tetragonal Rh₃NiZn₄ (space group P4/mmm, no. 123), Ir dopant on a Rh site (IrRh) (8-fold site), sublattice concentration 1/12 by PET-MAD-S 1.6 (machine-learned potential) => substitutional energy 0.5 eV
orthorhombic Zr₂ZnSi(010) surface (space group Amm2, no. 38), 7.6-Å-thick slab by rev-vdW-DF2 (remark: doubtful: it includes the strain energy of another functional's geometry) => surface energy 2.3 J/m2